wurtzite silicon carbide, ε_biax = +1.5% in the (0001) plane by PBE -> computed VBM–CBM gap 2.43 eV; vs expt.: unstrained SiC (2H, P63mc): band gap 3.2 eV
LaCu2InO4 (C2/m), -2% biaxial strain in the (001) plane by PBE -> cell parameter a 11.46 Å, b lattice parameter 3.570 Å, unit-cell parameter c 6.359 Å, volumetric mass density 5.732 g/cc, mean distance to the closest neighbouring atom 1.935 Å, shortest center-to-vertex distance in the In coordination polyhedron 2.206 Å
ordered CsPbCl1.5Br1.5 (#8), ε_biax = -1.6% in the (100) plane by PBEsol -> CBM effective mass 0.26 m0
C4Ge4PbSi7 (#156), at 5 GPa by PET-OMat-S (machine-learned potential) -> average volume per atom 15.1 Å³/atom
HfNiSi (F-43m), +1.5% uniaxial strain along [001] by PBEsol (remark: without LO-TO splitting) -> highest Γ-point phonon frequency 312 cm^-1
CrN5Ti3Zr (#107), -2.4% (001) biaxial strain, out-of-plane dimension fixed by PBEsol -> mean distance to the closest neighbouring atom 2.047 Å, shortest center-to-vertex distance in the Ti coordination polyhedron 1.988 Å, maximum first-shell Ti–neighbour separation r_max 2.246 Å
BaCaTi2O6 (P-6m2) by MACE-MPA-0 (machine-learned potential) (remark: without LO-TO splitting) -> highest Γ-point phonon frequency 687 cm^-1
AgNaS4Sc2 (#12), at 1 GPa by LDA (VWN) -> computed VBM–CBM gap 1.01 eV
O6SnSr2Ti (#225) by PBEsol -> average volume per atom 12.7 Å³/atom
Ru3NiSi8 (Pmmm) by PBEsol -> near-Fermi-level density of states (DOS, window half-width ≈ 0.4 eV) 0.391 states/eV per atom
ordered NiGe0.25Si0.75 (#6), ε_biax = +3% in the (001) plane by PET-OMat-S (machine-learned potential) -> average volume per atom 12.8 Å³/atom
C2HfSi (#160), at 9 GPa by PBE -> softest optical mode frequency at q = 0 (negative if unstable) 119.3 cm^-1
Mo3Se4Te4Ti (#156), ε_biax = -1% in the (0001) plane by PBE+D3(BJ) -> near-Fermi-level density of states (DOS, window half-width ≈ 0.4 eV) 0.334 states/eV per atom, strain energy 2.556 meV per atom, half-trace of the in-plane stress tensor (compression negative) -1.662 GPa
CaGeIn2Si (#107) by SevenNet-0 (machine-learned potential) -> elastic stiffness constant C11 44.40 GPa, elastic stiffness constant C12 41.92 GPa, elastic stiffness constant C13 41.47 GPa, elastic stiffness constant C33 68.73 GPa, elastic stiffness constant C44 -21.99 GPa
AuCuO (#67) by MACE-MPA-0 (machine-learned potential) (remark: doubtful: it relaxed to a cell whose proportions differ from the given one's by over 8%) -> average volume per atom 15.4 Å³/atom
ordered Ta0.25Nb0.75N (#187) by rSCAN -> near-Fermi-level density of states (DOS, window half-width ≈ 0.2 eV) 0.173 states/eV per atom